Formula	Symmetry	Theory	Magnetic moment [μB/atom]
Cs2WBr6	Fm-3m	r²SCAN+U+rVV10	0.00
CsRbCuBr4	No. 11	r²SCAN+rVV10	0.00